Compound  System  Method  Remark  ¹⁷O quadrupolar coupling constant C_Q [MHz]  η (EFG)
InGaZnO4 in a low-density amorphous state at 4.75 g/cm³  O atom (bonded to 3 In and 1 Zn; 3.39 Å from the defect) at interstitial H (charge +1; as a hydroxyl; nearest metals In at 2.8 Å, In at 2.8 Å, Ga at 2.8 Å, In at 2.9 Å and Ga at 2.9 Å)  r2SCAN meta-GGA  such values missed their lab check; a learned potential made the glass; the sign means little, as η is near 1  1.66  0.94